We ran r²SCAN ΔSCF on r²SCAN+rVV10 geometries on a Ta atom (in a molecule with no bond to the surface; bonded to 5 N) of intact adsorbed Ta(NMe2)5 on hydrogen-passivated Si(100)-2×1 surface with a single H on every dimer atom (at a coverage of 0.85/nm²) (remark: its lab check passed, but had no case like this; its calibration, in a metal, may not carry over; less sure for a transition metal in a compound) and found that its Ta 4f7/2 binding energy (referenced to the vacuum level of the adsorbate-free surface, calibrated to one measured line) is 28.69 eV. When Ni on B's site in BN (space group F-43m) (net spin 2 μB at charge -1 and 1 μB at charge -2) is calculated with HISS (remark: such values missed their lab check), the classical (Franck-Condon) emission energy for radiative electron capture at charge -1 is 0.56 eV, the vertical excitation energy from the defect level to the CBM, initial charge state -2 is 1.51 eV, the photon energy of vertical emission on hole capture at charge -2, if radiative is 5.14 eV and the E_abs for hole photoemission to the valence band from q = -1 (vertical) is 6.09 eV. When a surface Ga atom (bonded to 3 As, and to Cl of the adsorbate; 0.2 Å below the adsorbate-free surface's top heavy atom) beside reacted SiHCl3 (split into Cl2HSi (on As) and Cl (on Ga)) on bare GaAs(110) (coverage 0.74 per nm²) is calculated with PBEsol ΔSCF on r²SCAN+rVV10 geometries (remark: its lab check passed, but had no case like this; its calibration, in a metal, may not carry over; other products may be lower), the Ga 2p3/2 binding energy (referenced to the vacuum level of the adsorbate-free surface, calibrated to one measured line) is 1121.81 eV. We ran r²SCAN on an O atom (bonded to 3 Ga at 1.88 to 2.06 Å) in amorphous In-Ga-O with In:Ga = 1:5 (quenched, defect-free, sample ID 5) (remark: such values missed their lab check; a learned potential made the glass) and found that its ¹⁷O quadrupolar coupling constant C_Q is 2.99 MHz and its quadrupole asymmetry parameter η is 0.82.